Calculations on MgZnPb6S8 (space group P-1, #2) with SOGGA (remark: doubtful: it includes the strain energy of another functional's geometry) yield a formation enthalpy of -0.6 eV/atom.

With HSE06+D3(BJ), we obtain for Sb4As2Te3S (space group Cm, #8) (remark: doubtful: it includes the strain energy of another functional's geometry) a formation enthalpy of -0.1 eV/atom.